Computed values

At the GGA-PBEsol level, NNb (Fm-3m, #225) (in shear on (111) along [-1-12], other stresses relaxed) (remark: in r2SCAN the structure is unstable, or nearly so, even before it's strained) shows a shear force per unit deformed area at 1.4% shear strain of 2.03 GPa, a shear force per unit deformed area at 3.5% shear strain of 5.46 GPa, a shear force per unit deformed area at 7% shear strain of 11.5 GPa, a shear force per unit deformed area at 10.5% shear strain of 16.7 GPa, a shear force per unit deformed area at 14% shear strain of 20.3 GPa and a shear force per unit deformed area at 17.5% shear strain of 22.2 GPa.
According to GGA-PBEsol, IrSi (Pnma) (MnP-type structure, axes b < a < c, in shear on (001) along [010], other stresses relaxed) has a shear force per unit deformed area at 1.4% shear strain of 1.76 GPa, a shear force per unit deformed area at 3.5% shear strain of 4.37 GPa, a shear force per unit deformed area at 7% shear strain of 8.58 GPa, a shear force per unit deformed area at 8.8% shear strain of 10.5 GPa, a shear force per unit deformed area at 10.5% shear strain of 12.3 GPa and a shear force per unit deformed area at 11.3% shear strain of 12.9 GPa.
At the RPBE level, CdTe (F-43m, #216) (in shear on (001) along [110], other stresses relaxed) shows a shear force per unit deformed area at 21% shear strain of 3.20 GPa, a shear force per unit deformed area at 24.5% shear strain of 3.50 GPa, a shear force per unit deformed area at 26.7% shear strain of 3.59 GPa, a shear force per unit deformed area at 28% shear strain of 3.58 GPa, a shear force per unit deformed area at 28.9% shear strain of 3.51 GPa and a shear force per unit deformed area at 29.8% shear strain of 3.32 GPa.
At the r²SCAN level, W (Pm-3n, #223) (A15 structure, in shear on (001) along [010], other stresses relaxed) shows a shear force per unit deformed area at 1.4% shear strain of 1.51 GPa, a shear force per unit deformed area at 3.5% shear strain of 3.77 GPa, a shear force per unit deformed area at 7% shear strain of 7.48 GPa, a shear force per unit deformed area at 10.5% shear strain of 11.3 GPa, a shear force per unit deformed area at 14% shear strain of 15.1 GPa and a shear force per unit deformed area at 17.5% shear strain of 18.5 GPa.
At the RPBE level, Mo2C (Pbcn) (ζ-Fe2N-type structure, axes a < c < b, in shear on (010) along [100], other stresses relaxed) (remark: past the first instability in r2SCAN) shows a shear force per unit deformed area at 17.5% shear strain of 23.5 GPa, a shear force per unit deformed area at 21% shear strain of 24.6 GPa, a shear force per unit deformed area at 24.5% shear strain of 25.1 GPa and a shear force per unit deformed area at 28% shear strain of 24.1 GPa.
According to RPBE, CSi (F-43m, #216) (in shear on (110) along [1-10], other stresses relaxed) has a shear force per unit deformed area at 21% shear strain of 23.0 GPa, a shear force per unit deformed area at 24.5% shear strain of 25.8 GPa, a shear force per unit deformed area at 28% shear strain of 28.6 GPa, a shear force per unit deformed area at 31.5% shear strain of 31.1 GPa, a shear force per unit deformed area at 35% shear strain of 33.1 GPa and a shear force per unit deformed area at 38.5% shear strain of 34.4 GPa.